{"compound": "rhombohedral Sn4As3", "space_group": "R-3m", "system": "(10-11) surface, 7.2 Å slab", "method": "LDA", "remark": "doubtful: it includes the strain energy of another functional's geometry", "E_surf [J m⁻²]": 0.63}
{"compound": "Hf2PtCu", "space_group": "P4/mmm", "system": "(110) surface, 7.0 Å film", "method": "GGA-PBE", "E_surf [J m⁻²]": 1.64}
{"compound": "tetragonal MgSc2Ga2", "space_group": "P4/mbm", "system": "(100) surface, 7.2 Å slab", "method": "MACE-MPA-0 (machine-learned potential)", "E_surf [J m⁻²]": 1.42}
{"compound": "rhombohedral Ti2CN", "space_group": "R-3m", "system": "(11-20) surface, 7.5 Å slab", "method": "GGA-PBEsol", "E_surf [J m⁻²]": 3.46}